Simulation summary

compound & space group & system & theory & remark & calculated VBM–CBM gap [eV] & experiment \\
\hline
BiIn$_{2}$IrO$_{8}$ & Cmmm, #65 & - & optB88-vdW & not the ground state & 0.0 & - \\
FePdOTe(1 0 0) surface & P4/nmm, #129 & 5.8 Å thick & PBEsol+DMFT & - & 0.0 & - \\
AlZnAsS & R3m, #160 & - & HISS & - & 2.6 & - \\
RhNb(0 1 0) surface & P2$_{1}$/m, #11 & 9.1 Å thick & LDA & - & 0.0 & bulk RhNb (phase not stated): band gap = 0 eV (a metal, no gap) \\